| crystal | space group | theory | longitudinal sound velocity v<sub>l</sub> (polycrystalline) [km/s] | transverse sound velocity v<sub>t</sub> of the polycrystalline aggregate [km/s] | θ<sub>D</sub>^el [K] |
|---|---|---|---|---|---|
| orthorhombic Hf<sub>2</sub>ZrTa<sub>3</sub>Fe<sub>6</sub> | Cmmm | DFT (PBEsol) | 4.862 | 2.367 | 325.3 |